DFT results

formula & symmetry & functional & formation energy [eV per atom] \\
\hline
Zn2IBr5 & C2 & r2SCANh & -0.8 \\
tetragonal BPt₃Sc & #99 & DFT-PBEsol & -0.8 \\
monoclinic AlLa₄O₁₂Sc₃ & #14 & DFT-r2SCAN & -3.8 \\
monoclinic Mn₄O₁₅Pb₇ & #7 & r2SCAN+U & -1.5 \\
orthorhombic AlBeO₆ScTi & #33 & DFT-r2SCAN & -3.4 \\
orthorhombic AlInO₂ & #33 & DFT-r2SCAN & -2.3 \\
monoclinic CaO₆SbSr₂ & #14 & DFT-r2SCAN & -2.5 \\
SrS2O6 & R-3m & DFT-r2SCAN & -1.8 \\